Computed values

When an O atom (bonded to 3 In and 1 Zn; 3.49 Å from the defect) at interstitial H (charge -1; as a hydroxyl; nearest metals Zn at 2.4 Å, Zn at 2.4 Å, Ga at 2.8 Å, In at 2.9 Å and Ga at 3.0 Å) in amorphous indium gallium zinc oxide with an atomic ratio of In:Ga:Zn = 2:1:1 is calculated with DFT-r2SCAN (remark: not checked against measurements; a learned potential made the glass; it may ionize in a larger cell; metals trap two of the electrons, and in HSE06 such forms are almost never as stable as charge +1; without the cell's charged background, about 0.2 eV higher per unit of positive charge; with the core hole its sign may differ), the O 1s BE shift (initial state only) vs. mean O BE of the defect-free film is -0.29 eV and the O 1s BE shift (initial state only, same atom, defective minus pristine) is -0.32 eV.
We ran HISS on a regular O atom near the interface of SiO2 on Si0.5Ge0.5(001) strained to Si (0.3 Å into the Si0.5Ge0.5 from interface 1, total charge +1, reaction: H in a bond of the channel → H on the interface's O) (remark: one path at one site in one model; not checked against measurements) and found that its ΔE_rxn is 0.22 eV.
We ran optB88-vdW//rev-vdW-DF2 on the reaction CH3* → CH2* + H* on Si-terminated tetragonal WSi2(112) precovered with 4.8 CH3 per nm² (supercell area of 1.24 nm²) (remark: not checked against measurements) and found that its reaction energy E_rxn, non-interacting separate adsorbates is -0.21 eV.
We ran RPBE//rev-vdW-DF2 on SiI2CH3 adsorbed on Si/Ti-terminated C54-TiSi2(131) (axes a < b < c) (remark: the same calculation in rev-vdW-DF2 missed its lab check; some starts fell apart, so it may be short-lived) and found that its E_f (vs. CH4(g), SiH4(g), HI(g), H2(g)) is -2.26 eV.
When the product complex of the gas-phase ligand exchange BHCl2 + BH3 → BH2Cl + BH2Cl (singlet) is calculated with PBE0-D3(BJ)//ωB97X-D3(BJ) (remark: not checked against measurements), the relative enthalpy at 298 K (vs. separated reactants) is -116.8 kJ mol⁻¹.
When the reaction Si-N + CH3OH → Si-OCH3 + H-N of one molecule with one Si-N bond in amorphous SiOCN with 11% H (modelled as Si40O40N18C10H14) (at one 1.74 Å bond picked for a low transition state, with the attacked Si bonded to 1 O and 3 N, and the leaving N to 3 Si at angles of 110° and 115° to the bond, before the molecule comes) is calculated with r²SCAN+rVV10 (remark: the glass is a bond-switching model), the net Bader charge of the silicon atom under attack is 3.14 e and the net atomic charge of the leaving N from Bader analysis is -2.31 e.
We ran DFT-HSE06 on Pd on Hf's site in monoclinic HfO2 in P21/c (charge -3, spin 1/2, about C1 symmetry, nucleus: O with 3 Hf at 2.05 to 2.17 Å and 1 Pd at 2.12 Å, 2.12 Å from the atom with the most spin) and found that its smallest-magnitude principal value of the ¹⁷O hyperfine tensor is -28.3 MHz, its ¹⁷O HFC principal value Aii (second largest in magnitude) is -28.7 MHz, its largest-magnitude principal value of the ¹⁷O hyperfine tensor is -46.2 MHz and its core contribution to the ¹⁷O Fermi contact term is 3.82 MHz.
We ran rev-vdW-DF2 on the band of the symmetric N-H stretch of weakly hydrogen-bonded NH2 bonded to Si (5 modes per cell) at the reacting site before the step N-MoF5* + NH3 → N-MoF4(NH2)* + HF (earlier: MoF6 binds at N-H and loses F as HF; one surface proton had also moved) on β-Si3N4(0001) with 6.0 NH2 and 6.0 NH per nm² (1.5 nm² cell) and found that its average interatomic distance in the bonds that stretch is 1.022 Å.
We ran RPBE//r²SCAN+rVV10 on the ligand transfer O* + CCl4 → O-CCl3* + Cl*, which hands Cl to a top Ti atom (originally bonded to 5 O) on bare anatase TiO2(101) (1.55 nm² supercell) (remark: not checked against measurements) and found that its initial-state adsorption energy E_ads (negative values indicate binding) is 0.37 eV and its energy of reaction, separated reactants to product is -0.13 eV.
When an Al atom (bonded to 3 O at 1.85 to 1.90 Å and 1 Ta at 2.71 Å; 2.4 Å into the amorphous Al2O3 from the electrode's outer plane) in a stack of TaN(001)–amorphous Al2O3–TaN(001) junction is calculated with r²SCAN ΔSCF (remark: atoms' shifts narrowly missed their lab check; one small model of the interface; the stack has a lower, rebuilt form; the oxide's binding energies are probably too high), the Fermi-level-referenced Al 2p binding energy (calibrated with one measured line) is 74.72 eV.
We ran detailed balance with unit sticking on rev-vdW-DF2 on adsorbed Al(CH3CH(CH2)CH3)3 on the aluminum-terminated (100) surface of NiAl (remark: this method missed its lab check on binding energies; some starts fell apart, so it may be short-lived) and found that its log10 of the desorption rate constant in s⁻¹ at 200 °C is 0.2, its log10 of the desorption rate constant in s⁻¹ at 300 °C is 3.5 and its log10 of the desorption rate constant in s⁻¹ at 400 °C is 5.8.
When the band of the antisymmetric Al-N stretch of N bonded to three Al and Hf (mixed with the Hf-N stretch of N bonded to three Al and Hf; the highest in wavenumber of 3 such; one mode per cell) at the reacting site after the step Hf(NMe2)4 → Hf(NMe2)3* + NMe2* on bare AlN(10-10) (0.9 nm² cell) is calculated with rev-vdW-DF2 (remark: the product may have lower forms), the harmonic vibrational wavenumber ν̃ is 764 cm⁻¹.
We ran r²SCAN+rVV10 on the band of the C-O stretch of CO bonded to W (the higher in wavenumber of 2 such; one mode per cell) at the reacting site before the step W(CO)5* → W(CO)4* + CO* (earlier: W(CO)6 dissociates at its bond to CO) on bare ruthenium (0001) substrate (1.0 nm² surface cell) (remark: such values missed their lab check in r2SCAN+rVV10) and found that its harmonic vibrational wavenumber ν̃ is 2106 cm⁻¹.
We ran rev-vdW-DF2 with spin-orbit coupling on a bilayer of GaSe-type Ga2SSe (S-Ga-Ga-Se from the bottom) on H-MoTe2 in AbA BccB stacking (stacking sequence read from the bottom up, capital letters denote anions, lattice-matched by strain) (remark: not checked against measurements) and found that its VB edge position at K relative to E_vac on the upper side is -4.857 eV, its VBM weight on layer 1 from the bottom is 100 %, its VBM weight on layer 2 from the bottom is 0.00 %, its K-point conduction-band minimum (CBM) measured from the upper-surface vacuum level is -4.012 eV, its projected weight of the lowest-energy conduction band state on layer 1 from the bottom is 100 % and its projected weight of the lowest-energy conduction band state on layer 2 from the bottom is 0.00 %.
We ran r²SCAN on HSE06 geometries on the O–Sn complex (O_As–Sn_Ga) in cubic gallium arsenide (defect charge +1, electron spin 1/2, point symmetry close to C_3v) (remark: this charge is never the stable one) and found that its total net spin on arsenic atoms is 0.40 electrons, its total net spin on gallium atoms is 0.13 electrons, its total net spin on oxygen atoms is 0.10 electrons and its total net spin on tin atoms is 0.37 electrons.
When the product complex of the gas-phase abstraction Ni(tmeda)Cl2 + NH2 → Ni(CH3N(CH3)CH2CHN(CH3)CH3)Cl2 + NH3 (doublet; tmeda: tetramethylethylenediamine) is calculated with ωB97X-D3(BJ) (remark: spin-contaminated), the entropy with respect to the infinitely separated reactants (298 K, 1 bar) is -127.9 J/(mol K), the nickel–nitrogen interatomic distance for the additional bond joining the reactants is 2.11 Å, the Mayer bond order of the additional Ni–N bond between the two reactants is 0.40, the net Hirshfeld charge on the first reactant moiety is -0.07 e and the net unpaired spin population on the atoms from the first reactant is 0.95.
We ran r²SCAN+rVV10 on an antiparallel bilayer of CdI2-type ZnCl2 on PtS2 sliding from AbC AcB to AbC BaC stacking (stacking sequence read from the bottom up, capital letters denote anions, lattice-matched by strain) (remark: not checked against measurements; rough, as the fitted sliding curve is poor) and found that its interlayer sliding barrier, starting from the AbC BaC stacking is 12.77 meV per unit cell, its areal energy barrier to sliding, leaving the AbC BaC stacking configuration is 1.185 meV Å⁻² and its interlayer sliding barrier, starting from the AbC AcB stacking is 11.92 meV per unit cell.
When a slab model of the orthorhombic Pca21 Hf0.5Zr0.5O2 (101) surface (free-standing, 8 cation layers) (spontaneous polarization along c, Hf and Zr on alternating atomic planes, substitutional NH on O sites at 3 per 37 Å² of each surface) is calculated with r²SCAN on r²SCAN+rVV10 geometries (remark: not checked against measurements; includes the effect of the field from its faces' net charge; the bare film is only metastable; it may have no barrier to the lower form; only metastable), the ΔE_rxn of the bare slab with NH3, evolving H2O, per O exchanged for NH (negative if exothermic) is 0.968 eV.
When Cl in an interstitial position (Cl_i) in dititanium nitride in P42/mnm (another low-energy site, Cl with 6 Ti and 2 N neighbors, 1.77 Å from the nearest ideal Ti lattice position) is calculated with PBEsol on rescaled r²SCAN geometries (remark: not checked against measurements; the lowest interstitial has a host atom off its site, which may take a high barrier to reach), the ΔE vs. r2SCAN ground-state site (Cl coordinated by 6 Ti, off-site host N), excl. ZPE is 0.18 eV.
When the Ge–La complex (Ge_Al–La_Al) in alpha-alumina (charge +2, spin 1/2, about C1 symmetry, nucleus: Al with 6 O at 1.78 to 2.03 Å, 1.99 Å from the atom with the most spin) is calculated with r²SCAN on HSE06 geometries, the aluminum-27 nuclear quadrupole coupling eQV_zz/h is -5.35 MHz and the spin density integrated over the atom's Voronoi cell is -0.006 electrons.
We ran r²SCAN+rVV10 on a parallel-plate capacitor of wurtzite-type AlN(0001) with both Al(111) plates grounded (8 cation planes thick, fcc Al strained to fit the film, abrupt single-domain model, polarized from bottom to top, with one N vacancy in the layer of cation plane 5 from the bottom, one per 58 Å², neutral cell, planes counted from the interface that the polarization points away from) (remark: not checked against measurements; an electrode reconstructed) and found that its change in band position relative to the Fermi level in cation plane 1 on introducing the defect is -0.33 eV, its change in band position relative to the Fermi level in cation plane 2 on introducing the defect is -0.66 eV, its change in band position relative to the Fermi level in cation plane 3 on introducing the defect is -0.99 eV, its change in band position relative to the Fermi level in cation plane 4 on introducing the defect is -1.30 eV, its change in band position relative to the Fermi level in cation plane 5 on introducing the defect is -1.53 eV and its change in band position relative to the Fermi level in cation plane 6 on introducing the defect is -0.99 eV.
We ran LDA on r²SCAN+rVV10 geometries on a freestanding ZrO2 membrane with (111) faces and 6 cation layers, derived from the monoclinic P21/c polymorph (bare, 1 Si_Zr per 49 Å² cell, dopants in the second cation layer) (remark: the same calculation in r2SCAN+rVV10 missed its lab check) and found that its segregation energy E_seg with respect to the middle of the film (negative values favor segregation) is -0.740 eV per Si.
We ran DFT-r2SCAN on a Zn atom (bonded to 5 O at 1.94 to 2.22 Å) in amorphous indium gallium zinc oxide with an atomic ratio of In:Ga:Zn = 2:1:3 (no defects, quench #5) (remark: such values missed their lab check; a learned potential made the glass) and found that its ⁶⁷Zn quadrupolar coupling constant C_Q is -23.3 MHz and its quadrupolar asymmetry parameter ηQ is 0.56.
We ran DFT-PBEsol on V on Al's site at the 1/2⟨110⟩ 60° dislocation in Al in Fm-3m (Burgers vector 1/2⟨110⟩, line along ⟨110⟩, glide plane (111), one defect per 8.5 Å of line) and found that its shortest interatomic distance to V at the core is 2.64 Å, its Loewdin partial charge of the vanadium atom at the dislocation core is 0.45 e, its distance from the dislocation core center to the most stable site is 1.0 Å and its excess Voronoi volume of the lowest-energy site, evaluated in the undecorated dislocation core is -1.8 %.